Simulation summary

Within DFT-r2SCAN, the calcium platinum zinc silicide CaPt₂ZnSi₂ (P3̄m1) is found to have a magnitude of the Zn quadrupole coupling constant of 8.17 MHz, a maximum zinc nuclear quadrupole resonance (NQR) frequency of 2.45 MHz, an EFG Vzz (Si) of 3.95 ×10²¹ V/m² and a Si-site field-gradient asymmetry parameter of 0.00.
the silver iridium oxide AgIrO₄ (P1̄) was studied in DFT-r2SCAN, where its E_f equals -0.46 eV/atom.
the sodium cadmium molybdenum fluoride NaCd₂MoF₈ (Cmmm) was studied in r²SCAN+U, where its NV (300 K) equals 1e+21 cm^-3, its separation of the two highest valence bands in the VBM spin channel equals 0.00 eV and its splitting between the highest spin-up and highest spin-down valence states equals 2.15 eV.
Within DFT-r2SCAN, the potassium titanium sulfide K₄Ti₃S₁₄ (C2/c) is found to have an electron density-of-states effective mass of 6.1 m0, an effective density of states in the conduction band at 300 K of 3.8e+20 cm^-3, a ΔE to next CB of 0.06 eV, a valence-band hole effective mass of 1.2 m0, a hole density-of-states effective mass of 2.1 m0 and a NV (300 K) of 7.7e+19 cm^-3.
Within DFT-r2SCAN, intermetallic PdIn₂Sn₂ (I4₁/amd) is found to have a plasma frequency of 5.68 eV, a vF,rms of 8.50 ×10⁵ m/s, a product of resistivity and mean free path of 13.9 ×10⁻¹⁶ Ω m², a smallest intraband plasma frequency of 4.82 eV, a largest intraband plasma frequency of 6.06 eV and a ρ × λ (best axis) of 12.4 ×10⁻¹⁶ Ω m².
MnPtAuZn (P4mm) was studied in DFT-r2SCAN, where its ρλ figure of merit along the worst transport axis equals 21.4 ×10⁻¹⁶ Ω m².
the cesium magnesium bromide Cs₂Mg₃Br₈ (C2/m) was studied in r²SCAN+rVV10, where its atomic volume equals 34.5 A^3/atom.
the magnesium manganese oxide Mg₂Mn₃O₈ (R3m) was studied in r²SCAN+U, where its net spin moment equals 0.69 μ_B/atom.